Formula & System & Theory & Remark & ΔE of the passivation reaction with N2 molecules as reference, E_F = midgap of a-InGaZnO4 (ΔE < 0 exothermic) [eV] & Reaction energy of passivation by NH3 with release of 3/2 H2, Fermi level at midgap of amorphous InGaZnO4 (negative = exothermic) [eV] \\
\hline
O-deficient site (V_O) with added N close to the a-SiO2/a-InGaZnO4 interface & 0.3 Å into the amorphous SiO2 from interface 1 & HISS & one site in one model; a nearby site is lower; a lower state of another sort isn't counted; includes a wider rearrangement of the stack; not checked against measurements & 1.24 & 2.47 \\